With rVV10, we obtain for In2HfSe3 (P21/m) a K$_0$ of 30 GPa.
Calculations on Zr$_4$PtCu (P2/m, no. 10) with GAM yield an average DOS within approximately ±0.4 eV of the Fermi level of 0.767 states/eV per atom.
Calculations on a substitutional Si impurity at the Ge site (SiGe) in Sc$_4$Ge$_3$ (I$\bar{4}$3d, no. 220) (1/12 substitution) with r2SCAN meta-GGA yield a cell length a of 8.251 Å, an avg. dopant–NN distance (8 neighbors) of 2.851 Å and a ΔV$_{atom}$/V$_{atom}$ of -0.188 %.
With r2SCAN meta-GGA, we obtain for the (11-20) surface of CoAg3Al3 (R3m) (5.7 Å film) a net magnetic moment μ of 0.23 μB per atom.
With r2SCAN meta-GGA, we obtain for Cd$_2$ZnSSe$_2$ (110) (Cmc2$_1$, no. 36) (film 18.6 angstroms in thickness) a calculated band-gap energy of 1.18 eV.
Calculations on a film, in (010) orientation, of TiNb$_3$Ga$_2$ (roughly 13 angstroms thick, using the ordered phase's crystallographic axes, outermost gallium atoms replaced by aluminum) with GGA-PBEsol yield an average distance from each atom to its closest neighbor of 2.751 Å, a thickness between the outermost atoms of 10.78 Å and a d$_{NN}$ between a substituted site and the rest of the film of 2.757 Å.
With GGA-PBEsol, we obtain for SrNi$_2$Zn$_3$ (P6/mmm, no. 191) a C$_{33}$ of 170.7 GPa, a C$_{44}$ of 51.68 GPa, a ν (Hill average) of 0.295, a v$_L$ (polycrystal) of 4.658 km s⁻¹, a shear sound speed (polycrystalline) of 2.513 km s⁻¹ and a Θ$_D$ (elastic) of 331.1 K.
With GGA-PBEsol, we obtain for a substitutional Ni impurity at the Co site (NiCo) in Fe$_2$Co (P$\bar{6}$m2, no. 187) (12.5% Ni doping) (remark: doubtful: the cells may be in different spin or electronic states, so their differences needn't come from the stated change) an average DOS within approximately ±0.4 eV of the Fermi level of 1.396 states/eV per atom and a total spin magnetic moment of the cell of 10.25 Bohr magnetons.
Calculations on AuNSr2 (P21/m) with PET-OMat-S (machine-learned potential) yield a formation enthalpy of -0.67 eV per atom.
With BLYP, we obtain for Cd$_2$SeTe (110) (I$\bar{4}$2d, no. 122) (film 4.4 angstroms in thickness) a γ$_{surf}$ of 0.14 J m-2.
With GGA-PBEsol, we obtain for a neutral Zr-on-vanadium antisite defect (Zr$_{\mathrm{V}}$) (next to 8 Si, 2 Ti and 2 V) in ZrTi$_3$V$_2$Si$_6$ (Pm, no. 6) (periodic cell with 24 atoms) an average DOS within approximately ±0.4 eV of the Fermi level of 0.623 states/eV per atom.
With GGA-PBEsol, we obtain for Hf substituting for Zr in C15 ZrMo2 (Fd-3m) (1 in 8) an average DOS within approximately ±0.4 eV of the Fermi level of 0.621 states/eV per atom.